Simulation summary

GaP, B in an interstitial position, q = +1, n_def = 1 × 10²⁰ cm⁻³, no scattering by free carriers by PBEsol (partly with r²SCAN force constants) + T-matrix and Boltzmann transport (remark: the same calculation in r2SCAN missed its lab check on dopants that give free carriers; the defect's scattering is probably a little low; from a small supercell, whose images affect the defect strongly) -> phonon thermal conductivity degradation (T = 300 K) 74 %, thermal resistivity increment ΔW (300 K) 29 m K/kW
beta-Ga2O3 [No. 12], substitutional Pd on the Ga site, octahedral Ga site, +1 charge state, free-carrier scattering neglected, defect concentration 1×10²⁰ cm⁻³, directionally averaged by HSE06 (partly with r²SCAN force constants) + T-matrix and Boltzmann transport (remark: the same calculation in r2SCAN missed its lab check on dopants that give free carriers; the defect's scattering is probably a little low; probably a little high, from the phonon mesh) -> phonon thermal conductivity degradation (T = 300 K) 4.8 %, thermal resistivity increment ΔW (300 K) 3.1 m K/kW
cubic BAs, W in an interstitial position, neutral charge state, defect density 1×10²⁰ cm⁻³ by PBEsol (partly with r²SCAN force constants) + T-matrix and Boltzmann transport (remark: the same calculation in r2SCAN missed its lab check; from a small supercell, whose images affect the defect strongly; the force constants are rough) -> phonon thermal conductivity degradation (T = 300 K) 94 %, thermal resistivity increment ΔW (300 K) 13 m K/kW
ZnInGaO4 [No. 160], substitutional Gd on the Zn site, ordered cell, q = +1, no phonon-electron scattering, n_def = 1e20 cm⁻³, isotropic average by r²SCAN + T-matrix and Boltzmann transport (remark: this method missed its lab check on dopants that give free carriers; the defect's scattering is probably a little low; the real, disordered material conducts heat much less well; probably a little high, from the phonon mesh) -> phonon thermal conductivity degradation (T = 300 K) 33 %, thermal resistivity increment ΔW (300 K) 21 m K/kW
rutile SnO2 [No. 136], substitutional Co on the Sn site, defect conc. 1E20/cm³, zero charge, 1 unpaired e⁻, directional avg. by r²SCAN + T-matrix and Boltzmann transport (remark: this method missed its lab check; leaves out scattering by the defect's spin or reorientation) -> phonon thermal conductivity degradation (T = 300 K) 16 %, thermal resistivity increment ΔW (300 K) 4.2 m K/kW
cubic diamond (C), substitutional Ba, q = -2, n_def = 1 × 10²⁰ cm⁻³, no scattering by free carriers by PBEsol (partly with r²SCAN force constants) + T-matrix and Boltzmann transport (remark: the same calculation in r2SCAN missed its lab check on dopants that give free carriers; from a small supercell, whose images affect the defect strongly) -> phonon thermal conductivity degradation (T = 300 K) 84 %, thermal resistivity increment ΔW (300 K) 2.2 m K/kW
monoclinic HfO2 [No. 14], Mg in an interstitial position, direction-averaged, q = +2, n_def = 1e20 cm⁻³, carrier-phonon scattering not included by HSE06 (partly with r²SCAN force constants) + T-matrix and Boltzmann transport (remark: the same calculation in r2SCAN missed its lab check on dopants that give free carriers; the defect's scattering is probably a little low; the host's anharmonic force constants fit less well than usual) -> phonon thermal conductivity degradation (T = 300 K) 18 %, thermal resistivity increment ΔW (300 K) 17 m K/kW
zinc-blende GaAs [F-43m], Ir on Ga's site, charge +1, 1 unpaired electron, no free-carrier scattering, 1e20 defects/cm³ by HSE06 (partly with r²SCAN force constants) + T-matrix and Boltzmann transport (remark: the same calculation in r2SCAN missed its lab check on dopants that give free carriers; the defect's scattering is probably a little low; leaves out scattering by the defect's spin or reorientation; rough, as its electronic state depends on the k-points) -> phonon thermal conductivity degradation (T = 300 K) 67 %, thermal resistivity increment ΔW (300 K) 45 m K/kW
BN [No. 216], substitutional H on the N site, neutral, H relaxed off-center, defect concentration 1 × 10²⁰ cm⁻³ by HSE06 (partly with r²SCAN force constants) + T-matrix and Boltzmann transport (remark: the same calculation in r2SCAN missed its lab check; from a small supercell, whose images affect the defect strongly; rough, as a distortion around the defect is nearly unstable) -> phonon thermal conductivity degradation (T = 300 K) 66 %, thermal resistivity increment ΔW (300 K) 2.1 m K/kW
InP, Au in an interstitial position, q = +1, n_def = 1 × 10²⁰ cm⁻³, no scattering by free carriers by PBEsol (partly with r²SCAN force constants) + T-matrix and Boltzmann transport (remark: the same calculation in r2SCAN missed its lab check on dopants that give free carriers; the defect's scattering is probably a little low; rough, as an atom is too loosely held to be harmonic) -> phonon thermal conductivity degradation (T = 300 K) 75 %, thermal resistivity increment ΔW (300 K) 58 m K/kW
GaN, substitutional Pb on the Ga site, direction-averaged, q = -1, n_def = 1e20 cm⁻³, carrier-phonon scattering not included by HSE06 (partly with r²SCAN force constants) + T-matrix and Boltzmann transport (remark: the same calculation in r2SCAN missed its lab check on dopants that give free carriers; the defect's scattering is probably a little low) -> phonon thermal conductivity degradation (T = 300 K) 68 %, thermal resistivity increment ΔW (300 K) 8.9 m K/kW
3C-SiC, substitutional Br on the C site, q = +1, n_def = 1 × 10²⁰ cm⁻³, no scattering by free carriers by HSE06 (partly with r²SCAN force constants) + T-matrix and Boltzmann transport (remark: the same calculation in r2SCAN missed its lab check on dopants that give free carriers; the defect's scattering is probably a little low; may not be converged in the phonon mesh; from a small supercell, whose images affect the defect strongly) -> phonon thermal conductivity degradation (T = 300 K) 62 %, thermal resistivity increment ΔW (300 K) 3.0 m K/kW
wurtzite ZnO [P63mc], Au on Zn's site, charge +1, Au relaxed off the site, no free-carrier scattering, 1e20 defects/cm³, averaged over directions by r²SCAN + T-matrix and Boltzmann transport (remark: this method missed its lab check on dopants that give free carriers; the defect's scattering is probably a little low; sensitive to a small gap between the defect's levels) -> phonon thermal conductivity degradation (T = 300 K) 46 %, thermal resistivity increment ΔW (300 K) 17 m K/kW
Ge, B in an interstitial position, q = -1, n_def = 1 × 10²⁰ cm⁻³, no scattering by free carriers by PBEsol (partly with r²SCAN force constants) + T-matrix and Boltzmann transport (remark: the same calculation in r2SCAN missed its lab check on dopants that give free carriers; rough, as its electronic state depends on the k-points; the host's gap nearly or wholly closes in this functional; sensitive to a small gap between the defect's levels) -> phonon thermal conductivity degradation (T = 300 K) 49 %, thermal resistivity increment ΔW (300 K) 19 m K/kW
wurtzite AlN [P63mc], interstitial Cr, charge +3, 3 unpaired electrons, no free-carrier scattering, 1e20 defects/cm³, averaged over directions by r²SCAN + T-matrix and Boltzmann transport (remark: this method missed its lab check on dopants that give free carriers; the defect's scattering is probably a little low; leaves out scattering by the defect's spin or reorientation) -> phonon thermal conductivity degradation (T = 300 K) 59 %, thermal resistivity increment ΔW (300 K) 4.1 m K/kW
sapphire (Al2O3), Fe in an interstitial position, neutral defect with 2 unpaired electrons, concentration 1 × 10²⁰ cm⁻³, directionally averaged by HSE06 (partly with r²SCAN force constants) + T-matrix and Boltzmann transport (remark: the same calculation in r2SCAN missed its lab check; leaves out scattering by the defect's spin or reorientation; may not be converged in the phonon mesh) -> phonon thermal conductivity degradation (T = 300 K) 32 %, thermal resistivity increment ΔW (300 K) 12 m K/kW
InAs, substitutional Gd on the In site, neutral charge state, defect density 1×10²⁰ cm⁻³ by r²SCAN + T-matrix and Boltzmann transport (remark: this method missed its lab check; the host's gap nearly or wholly closes in this functional) -> phonon thermal conductivity degradation (T = 300 K) 48 %, thermal resistivity increment ΔW (300 K) 39 m K/kW
ZnTe, substitutional O on the Te site, neutral, O relaxed off-center, defect concentration 1 × 10²⁰ cm⁻³ by r²SCAN + T-matrix and Boltzmann transport (remark: this method missed its lab check) -> phonon thermal conductivity degradation (T = 300 K) 56 %, thermal resistivity increment ΔW (300 K) 69 m K/kW
GaSb, V_Sb, q = +1, n_def = 1 × 10²⁰ cm⁻³, no scattering by free carriers by PBEsol (partly with r²SCAN force constants) + T-matrix and Boltzmann transport (remark: the same calculation in r2SCAN missed its lab check on dopants that give free carriers; the defect's scattering is probably a little low; from a small supercell, whose images affect the defect strongly; the host's gap nearly or wholly closes in this functional; a lower structure may have been missed; this charge state may not be the stable one) -> phonon thermal conductivity degradation (T = 300 K) 73 %, thermal resistivity increment ΔW (300 K) 90 m K/kW
AlSb, substitutional La on the Al site, zero net charge, vacancy-interstitial-type complex with lanthanum off-center, concentration 1x10^20 cm^-3 by r²SCAN + T-matrix and Boltzmann transport (remark: this method missed its lab check; rough, as an atom is too loosely held to be harmonic) -> phonon thermal conductivity degradation (T = 300 K) 78 %, thermal resistivity increment ΔW (300 K) 58 m K/kW